Calculated properties

Q: What does MGGAC give for tetragonal UCoP2 [P4/nmm] (+1% [001] uniaxial strain)?
A: The net spin moment is 0.62 μB/atom.